Simulation summary

CrAg3S4 (space group I-42m, tetragonal), neutral chromium-site vacancy, 32-atom supercell; TASK (remark: doubtful); net spin magnetisation per cell 0.917 μ_B
Sr2GeO4 (space group P21/c), Bi substituting for Sr (8-fold site), 1 in 8; PBEsol+D3(BJ); net spin magnetisation per cell 1 μ_B
MgAl4O7 (space group C2/c, monoclinic), neutral magnesium-site vacancy, 48-atom supercell; GGA-PBEsol; net spin magnetisation per cell 2 μ_B; maximum spin magnetic moment on a single atom 0.378 μ_B
HfFe2Ge (space group Fm-3m, cubic), neutral iron-site vacancy, 32-atom supercell; r²SCAN+rVV10 (remark: doubtful: the moment doesn't fit the electron count, so bands are partly filled on this k-mesh); net spin magnetisation per cell 24.37 μ_B; maximum spin magnetic moment on a single atom 2.502 μ_B
BaB2VO6 (space group R-3), Hg substituting for B, 1 in 8; r²SCAN; net spin magnetisation per cell 3 μ_B; maximum spin magnetic moment on a single atom 0.907 μ_B
Na3Ag3Mn3Te5S (space group Cm, monoclinic), two solute atoms near each other; GGA-PBEsol (remark: not the ground state); net spin magnetisation per cell 30 μ_B; maximum spin magnetic moment on a single atom 4.307 μ_B; energy of the pair relative to the two isolated defects -0.233 eV
SrTa4O11 (space group P6_322, hexagonal), molybdenum on the tantalum site (site 2 of 2), 1/8 substitution; MS0; net spin magnetisation per cell 1 μ_B; maximum spin magnetic moment on a single atom 0.847 μ_B
Zn2Ti3O8 (space group C2/m, monoclinic), neutral lithium in an interstitial position, 26-atom supercell; GGA-PBEsol (remark: doubtful: the moment doesn't fit the electron count, so bands are partly filled on this k-mesh); net spin magnetisation per cell 0.793 μ_B; maximum spin magnetic moment on a single atom 0.141 μ_B
BaSr2MgSi2O8 (space group P-3m1, trigonal), gallium on the silicon site, 1/6 substitution; r²SCAN+D3(BJ); net spin magnetisation per cell 1 μ_B; maximum spin magnetic moment on a single atom 0.287 μ_B
Sr2FeAlO6 (space group P4/mmm, tetragonal), neutral strontium-site vacancy, 40-atom supercell; HISS (remark: doubtful); net spin magnetisation per cell 16.44 μ_B
InAl3N4 (space group Amm2, orthorhombic), neutral aluminum-site vacancy (site 1 of 2), 32-atom supercell; HLE17; net spin magnetisation per cell 3.003 μ_B; maximum spin magnetic moment on a single atom 0.600 μ_B
Bi2Sb2STe5, neutral bismuth-site vacancy (next to 2 S and 4 Te) in a sheet, 20-atom supercell; r²SCAN (remark: doubtful: the moment doesn't fit the electron count, so bands are partly filled on this k-mesh); net spin magnetisation per cell 0.778 μ_B; maximum spin magnetic moment on a single atom 0.097 μ_B
Ga2Al4AsSb5 (space group C2), neutral Sb vacancy (site 1 of 5), 36-atom cell; GGA-PBEsol (remark: doubtful: the moment doesn't fit the electron count, so bands are partly filled on this k-mesh); net spin magnetisation per cell 0.822 μ_B; maximum spin magnetic moment on a single atom 0.077 μ_B
kotoite-type Co3B2O6, copper on the cobalt site (site 1 of 2), 1/12 substitution; r²SCAN+rVV10 (remark: not the ground state); net spin magnetisation per cell 34 μ_B; maximum spin magnetic moment on a single atom 2.670 μ_B
Mg2CdTeO6 (space group R3), neutral Cd vacancy, 40-atom cell; TM; net spin magnetisation per cell 2 μ_B; maximum spin magnetic moment on a single atom 0.333 μ_B
TlBC4N4 (space group C2/c), P substituting for C, 1 in 16; LDA; net spin magnetisation per cell 1 μ_B; maximum spin magnetic moment on a single atom 0.530 μ_B
lithium niobite (LiNbO2), arsenic on the lithium site, 1/8 substitution; GGA-PBEsol; net spin magnetisation per cell 2 μ_B; maximum spin magnetic moment on a single atom 0.711 μ_B
CdGa2SiO6 (space group P-3m1, trigonal), neutral cadmium-site vacancy, 40-atom supercell; r²SCAN; net spin magnetisation per cell 2 μ_B; maximum spin magnetic moment on a single atom 0.255 μ_B
CuBS2 (space group I-42d), Sn substituting for B, 1 in 8; mBJ (remark: doubtful); net spin magnetisation per cell 0.111 μ_B; maximum spin magnetic moment on a single atom 0.023 μ_B
inverse Heusler Fe2CoGe, cadmium on the germanium site, 1/8 substitution; GGA-PBEsol (remark: doubtful); net spin magnetisation per cell 40.16 μ_B
KNa2NiO2 (space group I4/mmm, tetragonal), neutral potassium-site vacancy, 30-atom supercell; r²SCAN+rVV10; net spin magnetisation per cell 6 μ_B; maximum spin magnetic moment on a single atom 1.029 μ_B
thortveitite-type scandium pyrogermanate, indium on the germanium site, 1/6 substitution; GGA-PBEsol; net spin magnetisation per cell 1 μ_B; maximum spin magnetic moment on a single atom 0.204 μ_B
C40 chromium disilicide (space group P6_222, hexagonal), gold on the chromium site, 1/9 substitution; vdW-DF-cx; net spin magnetisation per cell 1 μ_B; maximum spin magnetic moment on a single atom 0.348 μ_B
CaTiF6 (space group R-3), V substituting for Ti, 1 in 4; mBEEF (remark: doubtful); net spin magnetisation per cell 1 μ_B